Simulation summary

With r²SCAN, we obtain for Mn₆ScGe₆ in P6/mmm, hexagonal an interband part of Im ε(ω) at a photon energy of 0.5 eV of 57, an interband part of Im ε(ω) at a photon energy of 0.75 eV of 38, an interband part of Im ε(ω) at a photon energy of 1 eV of 33, an interband part of Im ε(ω) at a photon energy of 1.25 eV of 29, an interband part of Im ε(ω) at a photon energy of 1.5 eV of 30 and an interband part of Im ε(ω) at a photon energy of 2 eV of 23.

With r2SCAN+rVV10, we obtain for Y₄Sb₂PTe in P2/m, monoclinic an interband part of Im ε(ω) at a photon energy of 0.5 eV of 2.6, an interband part of Im ε(ω) at a photon energy of 0.75 eV of 0.65, an interband part of Im ε(ω) at a photon energy of 1 eV of 1.5, an interband part of Im ε(ω) at a photon energy of 1.25 eV of 4.9, an interband part of Im ε(ω) at a photon energy of 1.5 eV of 6.5 and an interband part of Im ε(ω) at a photon energy of 2 eV of 8.4.

Calculations on PtPd₄ in I4/m, tetragonal with r²SCAN yield an interband part of Im ε(ω) at a photon energy of 3 eV of 9.8 and an interband part of Im ε(ω) at a photon energy of 5 eV of 4.5.

With r²SCAN, we obtain for Al₃PtIr₂Zr₃ in P6̄2m, hexagonal an interband part of Im ε(ω) at a photon energy of 3 eV of 16 and an interband part of Im ε(ω) at a photon energy of 5 eV of 10.

With r²SCAN, we obtain for Ti₄C₃N in R3̄m, rhombohedral an interband part of Im ε(ω) at a photon energy of 3 eV of 16 and an interband part of Im ε(ω) at a photon energy of 5 eV of 11.

With r²SCAN, we obtain for InAu₄Sc₅ in P4/mmm, tetragonal an interband part of Im ε(ω) at a photon energy of 0.5 eV of 61, an interband part of Im ε(ω) at a photon energy of 0.75 eV of 24, an interband part of Im ε(ω) at a photon energy of 1 eV of 14, an interband part of Im ε(ω) at a photon energy of 1.25 eV of 13, an interband part of Im ε(ω) at a photon energy of 1.5 eV of 12 and an interband part of Im ε(ω) at a photon energy of 2 eV of 9.3.

Calculations on Ag₂Te in Pmmn, orthorhombic with r²SCAN yield an interband part of Im ε(ω) at a photon energy of 0.5 eV of 4.2, an interband part of Im ε(ω) at a photon energy of 0.75 eV of 3.4, an interband part of Im ε(ω) at a photon energy of 1 eV of 3.5, an interband part of Im ε(ω) at a photon energy of 1.25 eV of 5.2, an interband part of Im ε(ω) at a photon energy of 1.5 eV of 8.3 and an interband part of Im ε(ω) at a photon energy of 2 eV of 11.

Calculations on RhNi₂Nb₂ in P4/mbm, tetragonal with r²SCAN yield an interband part of Im ε(ω) at a photon energy of 3 eV of 34 and an interband part of Im ε(ω) at a photon energy of 5 eV of 12.

Calculations on ZnCoSrP in P4/nmm, tetragonal with r2SCAN+rVV10 yield an interband part of Im ε(ω) at a photon energy of 3 eV of 4.8 and an interband part of Im ε(ω) at a photon energy of 5 eV of 5.2.

Calculations on Pd2Pt6B in Fm-3m with r²SCAN yield an interband part of Im ε(ω) at a photon energy of 0.5 eV of 181, an interband part of Im ε(ω) at a photon energy of 0.75 eV of 74, an interband part of Im ε(ω) at a photon energy of 1 eV of 43, an interband part of Im ε(ω) at a photon energy of 1.25 eV of 30, an interband part of Im ε(ω) at a photon energy of 1.5 eV of 23 and an interband part of Im ε(ω) at a photon energy of 2 eV of 18.

Calculations on ScY₂Se₃ in Immm, orthorhombic with r²SCAN yield an interband part of Im ε(ω) at a photon energy of 0.5 eV of 13, an interband part of Im ε(ω) at a photon energy of 0.75 eV of 4.6, an interband part of Im ε(ω) at a photon energy of 1 eV of 2.9, an interband part of Im ε(ω) at a photon energy of 1.25 eV of 2.4, an interband part of Im ε(ω) at a photon energy of 1.5 eV of 2.4 and an interband part of Im ε(ω) at a photon energy of 2 eV of 2.6.

Calculations on IrY₂Li in Fm3̄m, cubic with r²SCAN yield an interband part of Im ε(ω) at a photon energy of 3 eV of 10 and an interband part of Im ε(ω) at a photon energy of 5 eV of 12.

With r²SCAN, we obtain for HgPd₅As in P4/mmm, tetragonal an interband part of Im ε(ω) at a photon energy of 3 eV of 11 and an interband part of Im ε(ω) at a photon energy of 5 eV of 5.0.

With r²SCAN, we obtain for AgPd₃S in Pma2, orthorhombic an interband part of Im ε(ω) at a photon energy of 0.5 eV of 22, an interband part of Im ε(ω) at a photon energy of 0.75 eV of 19, an interband part of Im ε(ω) at a photon energy of 1 eV of 31, an interband part of Im ε(ω) at a photon energy of 1.25 eV of 25, an interband part of Im ε(ω) at a photon energy of 1.5 eV of 18 and an interband part of Im ε(ω) at a photon energy of 2 eV of 12.

Calculations on AuGeTe in Pmn2₁, orthorhombic with r2SCAN+rVV10 yield an interband part of Im ε(ω) at a photon energy of 0.5 eV of 10, an interband part of Im ε(ω) at a photon energy of 0.75 eV of 5.0, an interband part of Im ε(ω) at a photon energy of 1 eV of 6.0, an interband part of Im ε(ω) at a photon energy of 1.25 eV of 6.1, an interband part of Im ε(ω) at a photon energy of 1.5 eV of 9.7 and an interband part of Im ε(ω) at a photon energy of 2 eV of 22.

With r²SCAN, we obtain for AgSc₃O in I4/mcm, tetragonal an interband part of Im ε(ω) at a photon energy of 0.5 eV of 29, an interband part of Im ε(ω) at a photon energy of 0.75 eV of 28, an interband part of Im ε(ω) at a photon energy of 1 eV of 22, an interband part of Im ε(ω) at a photon energy of 1.25 eV of 19, an interband part of Im ε(ω) at a photon energy of 1.5 eV of 19 and an interband part of Im ε(ω) at a photon energy of 2 eV of 16.

With r²SCAN, we obtain for NbPd2Au in Pmmn an interband part of Im ε(ω) at a photon energy of 0.5 eV of 19, an interband part of Im ε(ω) at a photon energy of 0.75 eV of 20, an interband part of Im ε(ω) at a photon energy of 1 eV of 24, an interband part of Im ε(ω) at a photon energy of 1.25 eV of 29, an interband part of Im ε(ω) at a photon energy of 1.5 eV of 33 and an interband part of Im ε(ω) at a photon energy of 2 eV of 29.

Calculations on GaZn₂Mn in P4/mmm, tetragonal with r²SCAN yield an interband part of Im ε(ω) at a photon energy of 3 eV of 11 and an interband part of Im ε(ω) at a photon energy of 5 eV of 11.

With r²SCAN, we obtain for Rh₂Ti₂Ca in I4/mmm, tetragonal an interband part of Im ε(ω) at a photon energy of 0.5 eV of 44, an interband part of Im ε(ω) at a photon energy of 0.75 eV of 33, an interband part of Im ε(ω) at a photon energy of 1 eV of 24, an interband part of Im ε(ω) at a photon energy of 1.25 eV of 21, an interband part of Im ε(ω) at a photon energy of 1.5 eV of 21 and an interband part of Im ε(ω) at a photon energy of 2 eV of 15.

With r2SCAN+rVV10, we obtain for Ba4Se3Cl in I4/mmm an interband part of Im ε(ω) at a photon energy of 3 eV of 0.09 and an interband part of Im ε(ω) at a photon energy of 5 eV of 3.1.

With r²SCAN, we obtain for SnPtSr₂ in P2₁/m, monoclinic an interband part of Im ε(ω) at a photon energy of 3 eV of 9.7 and an interband part of Im ε(ω) at a photon energy of 5 eV of 6.2.

With r²SCAN, we obtain for HfAu2Zn in P63/mmc an interband part of Im ε(ω) at a photon energy of 0.5 eV of 15, an interband part of Im ε(ω) at a photon energy of 0.75 eV of 36, an interband part of Im ε(ω) at a photon energy of 1 eV of 31, an interband part of Im ε(ω) at a photon energy of 1.25 eV of 23, an interband part of Im ε(ω) at a photon energy of 1.5 eV of 15 and an interband part of Im ε(ω) at a photon energy of 2 eV of 14.

With r²SCAN, we obtain for InRuY₂ in P4/mmm, tetragonal an interband part of Im ε(ω) at a photon energy of 3 eV of 14 and an interband part of Im ε(ω) at a photon energy of 5 eV of 7.5.

Calculations on Sc6Au5 in Immm with r²SCAN yield an interband part of Im ε(ω) at a photon energy of 0.5 eV of 96, an interband part of Im ε(ω) at a photon energy of 0.75 eV of 64, an interband part of Im ε(ω) at a photon energy of 1 eV of 28, an interband part of Im ε(ω) at a photon energy of 1.25 eV of 17, an interband part of Im ε(ω) at a photon energy of 1.5 eV of 11 and an interband part of Im ε(ω) at a photon energy of 2 eV of 6.9.

Calculations on SnPt₂Y in Cmcm, orthorhombic with r²SCAN yield an interband part of Im ε(ω) at a photon energy of 0.5 eV of 35, an interband part of Im ε(ω) at a photon energy of 0.75 eV of 35, an interband part of Im ε(ω) at a photon energy of 1 eV of 31, an interband part of Im ε(ω) at a photon energy of 1.25 eV of 31, an interband part of Im ε(ω) at a photon energy of 1.5 eV of 23 and an interband part of Im ε(ω) at a photon energy of 2 eV of 15.

With r2SCAN+rVV10, we obtain for Bi₂Y₃Sb in P3̄m1, trigonal an interband part of Im ε(ω) at a photon energy of 0.5 eV of 4.5, an interband part of Im ε(ω) at a photon energy of 0.75 eV of 0.83, an interband part of Im ε(ω) at a photon energy of 1 eV of 8.6, an interband part of Im ε(ω) at a photon energy of 1.25 eV of 15, an interband part of Im ε(ω) at a photon energy of 1.5 eV of 14 and an interband part of Im ε(ω) at a photon energy of 2 eV of 13.

With r²SCAN, we obtain for Y6RuAg5 in Cmmm an interband part of Im ε(ω) at a photon energy of 3 eV of 6.4 and an interband part of Im ε(ω) at a photon energy of 5 eV of 6.7.

With r²SCAN, we obtain for ordered Ta₀.₁Nb₀.₉ in P4/mmm, tetragonal an interband part of Im ε(ω) at a photon energy of 0.5 eV of 13, an interband part of Im ε(ω) at a photon energy of 0.75 eV of 6.5, an interband part of Im ε(ω) at a photon energy of 1 eV of 7.5, an interband part of Im ε(ω) at a photon energy of 1.25 eV of 10, an interband part of Im ε(ω) at a photon energy of 1.5 eV of 13 and an interband part of Im ε(ω) at a photon energy of 2 eV of 16.

Calculations on Y2GeSi in Pmc21 with r²SCAN yield an interband part of Im ε(ω) at a photon energy of 3 eV of 16 and an interband part of Im ε(ω) at a photon energy of 5 eV of 11.

With r²SCAN, we obtain for AlRhSrSi₂ in I4̄m2, tetragonal an interband part of Im ε(ω) at a photon energy of 3 eV of 13 and an interband part of Im ε(ω) at a photon energy of 5 eV of 9.4.

Calculations on GaIrRhHf in I4̄m2, tetragonal with r²SCAN yield an interband part of Im ε(ω) at a photon energy of 3 eV of 18 and an interband part of Im ε(ω) at a photon energy of 5 eV of 14.

Calculations on YMg7Cu5 in Imm2 with r²SCAN yield an interband part of Im ε(ω) at a photon energy of 3 eV of 10 and an interband part of Im ε(ω) at a photon energy of 5 eV of 3.5.